DFT results

Compound	Space group	System	Functional	(1+/1-) charge transition level above the VBM [eV]	(1+/1-) charge transition level below the CBM [eV]
monoclinic dibarium trisilicate	#14	As_Si, 4e Wyckoff site, (x, y, z) = (0.15, 0.18, 0.39)	r2SCAN with HSE06 band edges	3.59	2.71